DFT results

With HSE06, we obtain for C_O-V_O in monoclinic Ga2O3 (on the O site with 3 Ga neighbours at a mean 1.91 Å and the O site with 4 Ga neighbours at a mean 2.01 Å, net spin 0 μB at charge 0 and 1 μB at charge -1) (remark: one charge is never the lowest (negative U); one vibration describes it poorly; the host also self-traps holes; such values missed their lab check) an emission FWHM at 0 K for hole capture in charge state -1 of 0.45 eV.

Calculations on a pair made of a substitutional Au impurity and interstitial vanadium in Si (net spin 1 μB at charge +1 and 2 μB at charge 0) with HISS (remark: may be a broken-symmetry spin state; such values missed their lab check) yield an emission FWHM at 0 K for hole capture in charge state 0 of 0.11 eV.

With HISS, we obtain for C_N-V_N in β-Si3N4 [P63/m, #176] (on the N site with 3 Si neighbours at a mean 1.73 Å and the N site with 3 Si neighbours at a mean 1.74 Å, net spin 0 μB at charge +2 and 1 μB at charge +1, in a metastable form at charge +1) (remark: one charge is never the lowest (negative U); such values missed their lab check) a FWHM at 0 K of the luminescence from electron capture by a centre of charge +2 of 0.63 eV.

With DD-r2SCAN, we obtain for the point defect W_Hf in o-HfO2 [Pca21, #29] (net spin 2 μB at charge -2 and 1 μB at charge -3) (remark: one charge is never the lowest (negative U); such values missed their lab check) an emission FWHM at 0 K for hole capture in charge state -3 of 0.42 eV.

Calculations on the point defect As_i in GaAs (net spin 1 μB at charge 0 and 0 μB at charge -1, in a metastable form at charge 0) with HISS (remark: such values missed their lab check) yield an emission FWHM at 0 K for hole capture in charge state -1 of 0.11 eV.

With r2SCAN, we obtain for a vacancy of Al in θ-Al2O3 [C2/m] (on the Al site with 4 O neighbours at a mean 1.77 Å, net spin 1 μB at charge -2 and 0 μB at charge -3) (remark: an unsure charge correction; such values missed their lab check) a FWHM at 0 K of the luminescence from electron capture by a centre of charge -2 of 0.75 eV and an emission FWHM at 0 K for hole capture in charge state -3 of 0.53 eV.